r2SCAN gives Au5Cu6Mn [Immm, orthorhombic] a nearest neighbours (Cu–Au) of 2.65 Å and a nearest neighbours (Mn–Cu) of 2.70 Å.

r2SCAN predicts that Sn2AuMg8 [Immm, orthorhombic] has a mean Bader basin volume (Mg) of 8.6 Å³, a mean Bader basin volume (Au) of 59.1 Å³ and a mean Bader basin volume (Sn) of 56.5 Å³.

r²SCAN+rVV10 predicts that C2H4F2O6Pb2S2 [C2/c, monoclinic] has a shear modulus of 16.0 GPa, a Young's modulus of 43.3 GPa, a Poisson ratio of 0.35, a density of 4.98 g/cm³, a hydrostatic bulk modulus of 45.4 GPa and a universal anisotropy index of 0.86.

r2SCAN predicts that Pt2FeMg [P4/mmm, tetragonal] has a colour CIELAB (L*) of 84, a colour CIELAB (a*) of -2, a colour CIELAB (b*) of 2 and a colour CIELAB (C*) of 2.